Task: estimate the GGA-PBEsol result for NaCoF4 (Cmmm) (under biaxial strain of -1% in the (001) plane).
Answer: net magnetic moment μ 0.67 Bohr magnetons per atom

Task: estimate the DFT-LDA result for CoAl (R-3m).
Answer: net magnetic moment μ 0.34 Bohr magnetons per atom

Task: estimate the PW91 result for Sr2Fe2OS2F2 (I4/mmm) (spins ferromagnetic).
Answer: net magnetic moment μ 0.86 Bohr magnetons per atom

Task: estimate the HSE06 hybrid DFT result for Cs2MnTe2 (Ibam) (-4.5% strain along [010], no Poisson relaxation).
Answer: net magnetic moment μ 1.00 Bohr magnetons per atom